We ran r2SCAN+rVV10 on ZrCl4 adsorbed on bare Ti(0001) (coverage 0.84 per nm², intact) (remark: partly dissociated, with a bond stretched by over 18%; may include a change of the slab's magnetic state; the slab's magnetism is unchecked; the slab's magnetism is probably much exaggerated; at best metastable, as a reacted form is lower in r2SCAN+rVV10) and found that its length of the shortest adsorbate-to-surface Zr-Ti bond is 2.53 Å, its length of the shortest adsorbate-to-surface Cl-Ti bond is 2.45 Å and its largest change in d(Zr–Cl) from the free to the adsorbed molecule is 0.439 Å.